Computed values

According to r²SCAN, BaCrN4Pu in P-1, triclinic has an effective mass of electrons of 9.00 m0.
At the r2SCAN+rVV10 level, Ba5P2O2 in Fmmm shows an effective mass of electrons of 0.44 m0.
According to r2SCAN+rVV10, Cl5CsSrTl2 in Immm, orthorhombic has an effective mass of electrons of 2.00 m0.
According to r2SCAN+rVV10, Ag2BaGeS2Se2 in C2, monoclinic has an effective mass of electrons of 0.41 m0.
At the r2SCAN+rVV10 level, Cl8CsH2P in P-1, triclinic shows an effective mass of electrons of 2.80 m0.
According to r2SCAN+rVV10, Sr(SeH)I in P63mc has an effective mass of electrons of 0.62 m0.
According to r2SCAN+U, Fe2Mo3O12 in P-1, triclinic has an effective mass of electrons of 37.00 m0.
At the r2SCAN+U level, Na3MnSiO4(CO3) in P21/m shows an effective mass of electrons of 1.60 m0.
At the r2SCAN+U level, CoLi4O6Sn in C2, monoclinic shows an effective mass of electrons of 12.00 m0.
According to r2SCAN+rVV10, AgCl6NpTl in P-31c, trigonal has an effective mass of electrons of 31.00 m0.
At the r²SCAN level, Dy3Li4S8Sc in R-3m, rhombohedral shows an effective mass of electrons of 0.64 m0.
At the r²SCAN level, K4N2O5 in Ccce, orthorhombic shows an effective mass of electrons of 23.00 m0.